Formula, Symmetry, Case, Functional, EA [eV]
hexagonal Li₈SiO₆, #185, "(213̄0) face, terminated by LiO (out of Li₂O), with LiO (out of Li₂O), Li (out of Li₂O), Li₃O₃, Li (out of Li₂O) and Li beneath, from the bulk band edges", DFT-HSE06, -0.46
monoclinic Cu₂Ga₂TeSe₃, #5, "(111̄) face, CuGaTeSe-terminated, with Cu beneath, from the bulk band edges", DFT-HSE06, 4.13